Computed values

## ordered Ge$_{0.875}$Si$_{0.125}$ (space group No. 115)
PET-OMAD-S (machine-learned potential) results
volume: 22.4 Å³/atom

## Co7Ni (space group P-6m2), on the lattice of Co7Pd
BEEF-vdW results
density of states within about 0.2 eV of the Fermi level: 0.906 states/eV per atom
spin polarisation near the Fermi level: -67.62 %
largest spin moment on one atom: 1.689 μB

## LaY$_{2}$Sc$_{3}$O$_{9}$ (space group No. 8)
PBE0 results
calculated smallest direct gap: 5.770 eV

## NaLiCuF$_{6}$ (space group No. 149)
N12 results
net magnetic moment: 0.11 μB/atom

## MgFe$_{2}$Pd$_{9}$ (space group No. 123)
PBEsol results
volume: 14.3 Å³/atom

## Cs2PdH6 (space group Fm-3m)
SOGGA results
bulk modulus: 14 GPa

## Mo2Mn3Al (space group Cmmm)
PBEsol results
density of states within about 0.2 eV of the Fermi level: 0.561 states/eV per atom

## Ag$_{5}$Zn$_{2}$ (space group No. 2)
r2SCAN results
lattice constant a: 4.868 Å
lattice constant b: 4.953 Å
lattice constant c: 5.012 Å
density: 9.694 g/cm³
mean distance to the nearest neighbour: 2.756 Å

## Ba6SSe3Te2 (space group C2/m)
PBEsol results
hole mass (harmonic mean over directions): 0.438 m_e

## MgHgCdS$_{3}$ (space group No. 156)
GLLB-SC results
mean electron effective mass: 0.17 m_e

## CoAlY (space group Pnma)
PBEsol results
density of states within about 0.4 eV of the Fermi level: 0.724 states/eV per atom

## ZrMo$_{2}$S$_{8}$ (space group No. 164)
LDA results
volume: 23.3 Å³/atom

## La$_{3}$Pt$_{2}$AuIn$_{3}$ (space group No. 189)
r2SCAN results
lowest optical phonon at the zone centre (negative if imaginary): 59.99 cm⁻¹

## Na$_{2}$IrF$_{6}$ (space group No. 162), -0.5% equibiaxial strain in (0001)
HSE06 results
strain normal to the (0001) plane: 0.515 %

## TiTaWCo (space group No. 216)
PBEsol results
remark: without LO-TO splitting
highest zone-center phonon frequency: 257 cm-1

## K$_{2}$InYI$_{6}$ (space group No. 146)
revM06 results
calculated band gap: 5.00 eV

## Hf$_{2}$Pd$_{2}$GaBi (space group No. 115)
PET-OMat-S+D3(BJ) (machine-learned potential) results
bulk modulus: 129 GPa

## GeO$_{2}$ (space group No. 12)
r2SCAN+rVV10 results
remark: doubtful
hole mass (harmonic mean over directions): 3.771 m_e

## MgZn3Cd6S2Te8 (space group P1)
PBEsol results
volume: 29.9 Å³/atom

## TiHfCr (space group No. 74)
r2SCAN results
elastic Debye temperature: 176.3 K

## WPd12 (space group Im-3)
GFN1-xTB (tight binding) results
lowest optical phonon at the zone centre (negative if imaginary): 74.59 cm⁻¹

## PtIn7 (space group Fm-3m)
r2SCAN results
density: 8.898 g/cm³
mean distance to the nearest neighbour: 3.206 Å
lattice constant a: 9.068 Å
mean distance from the In site to its 12 nearest neighbours: 3.206 Å

## C$_{2}$As$_{2}$F$_{12}$N$_{2}$Te$_{4}$ (space group No. 14), under an applied pressure of 0.5 GPa
HSE06+D3 results
calculated smallest direct gap: 2.183 eV

## Sr$_{4}$OSe$_{3}$ (space group No. 123)
HSE06 results
density: 4.481 g/cm³
mean distance to the nearest neighbour: 2.829 Å
lattice constant a: 4.323 Å
lattice constant c: 11.96 Å
mean distance from the O site to its 6 nearest neighbours: 2.907 Å